First-principles data

Formula & Symmetry & Functional & Bulk modulus [GPa] \\
\hline
Bi$_{2}$OsHf$_{6}$ & P$\bar{6}$2m, #189 & r2SCAN & 124 \\
L12 Pb$_{3}$La & - & r2SCAN & 52 \\